Simulation summary

A Cl atom (bonded to Ta, and to Al of the surface; Cl-Ta 2.62 Å, Cl-surface Al 2.19 Å) of intact adsorbed TaCl5 on Al2O3 (amorphous, 7.2 surface F per nm²) (adsorbed at an areal density of 0.90/nm²) was studied in r2SCAN ΔSCF on r2SCAN+rVV10 geometries (remark: not checked against measurements; one small patch, and a learned potential made the glass; the surface is metastable, as it has a lower form; a bond of the surface opens), where its E_B(Cl 2p3/2) − E_B(Cl 2p3/2 of gaseous TaCl5, site bonded to Ta at 2.27 Å) equals -0.20 eV, its initial-state part of the Cl 2p3/2 shift (relative to Cl bonded to Ta in gaseous TaCl5, 2.27 Å from its heavy neighbour) equals 0.37 eV and its final-state (screening) part of the Cl 2p3/2 shift (relative to Cl bonded to Ta in gaseous TaCl5, 2.27 Å from its heavy neighbour) equals -0.57 eV.
A Cl atom (bonded to Ta, and to Ru of the surface; one of 2 alike) of intact adsorbed TaCl5 on bare Ru(0001) (coverage 0.99 per nm²) was studied in r2SCAN ΔSCF on r2SCAN+rVV10 geometries (remark: not checked against measurements), where its Cl 2p3/2 binding energy shift relative to Cl bonded to Ta in gas-phase TaCl5 (2.32 Å from its heavy neighbor), with the adsorbate-free surface's work function added equals -1.46 eV, its initial-state part of the Cl 2p3/2 shift (relative to Cl bonded to Ta in gaseous TaCl5, 2.32 Å from its heavy neighbour, after adding the adsorbate-free surface's work function) equals 1.00 eV and its final-state (screening) part of the Cl 2p3/2 shift (relative to Cl bonded to Ta in gaseous TaCl5, 2.32 Å from its heavy neighbour, after adding the adsorbate-free surface's work function) equals -2.46 eV.